First-principles data

[ωB97X-D3(BJ)] gas-phase ligand exchange Ir(Me-amd)(CO)2 + AlH3 → IrH(CO)2 + AlH2(Me-amd), Me-amd: N,N'-dimethylacetamidinate: first reactant's reacting Ir–N bond length = 2.08 Å, Mayer's bond order for the reacting iridium-nitrogen bond in the first-listed reactant = 1.02, Hirshfeld charge of Ir in the first reactant = 0.06 e, R_Al–H (reacting bond in reactant 2) = 1.59 Å, MBO(Al–H) for the reacting bond in the second reactant = 0.95, Hirshfeld charge of the aluminum atom in the second reactant = 0.49 e